[r2SCAN+U] FeCrIrO6 (space group P-31c), at 600 K: cubic anharmonicity of the forces at classical thermal amplitudes as a percentage of the harmonic term = 22, percentage contribution of four-phonon processes to the scattering of heat-carrying phonons = 6, percentage of lattice thermal conductivity from wave-like tunnelling = 16
[r2SCAN] ordered Ca2Ge0.5Si0.5 (space group No. 166), evaluated at temperature T = 300 K: cubic anharmonicity of the forces at classical thermal amplitudes as a percentage of the harmonic term = 18, percentage contribution of four-phonon processes to the scattering of heat-carrying phonons = 6, percentage of lattice thermal conductivity from wave-like tunnelling = 5
[r2SCAN] BaAs2O6 (space group P63/mcm), at 300 K: cubic anharmonicity of the forces at classical thermal amplitudes as a percentage of the harmonic term = 11, percentage contribution of four-phonon processes to the scattering of heat-carrying phonons = 3, percentage of lattice thermal conductivity from wave-like tunnelling = 2
[r2SCAN+rVV10] BaSrMgS3 (space group No. 62), evaluated at temperature T = 600 K: cubic anharmonicity of the forces at classical thermal amplitudes as a percentage of the harmonic term = 26, percentage contribution of four-phonon processes to the scattering of heat-carrying phonons = 11, percentage of lattice thermal conductivity from wave-like tunnelling = 18
[r2SCAN] Cu2SiS3 (space group No. 36), evaluated at temperature T = 300 K: cubic anharmonicity of the forces at classical thermal amplitudes as a percentage of the harmonic term = 20, percentage contribution of four-phonon processes to the scattering of heat-carrying phonons = 14, percentage of lattice thermal conductivity from wave-like tunnelling = 2
[r2SCAN+U] MgFeGaO4 (space group No. 74), evaluated at temperature T = 600 K: cubic anharmonicity of the forces at classical thermal amplitudes as a percentage of the harmonic term = 21, percentage contribution of four-phonon processes to the scattering of heat-carrying phonons = 8, percentage of lattice thermal conductivity from wave-like tunnelling = 8
[r2SCAN+rVV10] γ-diindium triselenide, evaluated at temperature T = 300 K: cubic anharmonicity of the forces at classical thermal amplitudes as a percentage of the harmonic term = 20, percentage contribution of four-phonon processes to the scattering of heat-carrying phonons = 8, percentage of lattice thermal conductivity from wave-like tunnelling = 12
[r2SCAN] half-Heusler TaCoSn (space group No. 216), evaluated at temperature T = 600 K: cubic anharmonicity of the forces at classical thermal amplitudes as a percentage of the harmonic term = 16, percentage contribution of four-phonon processes to the scattering of heat-carrying phonons = 6, percentage of lattice thermal conductivity from wave-like tunnelling = 1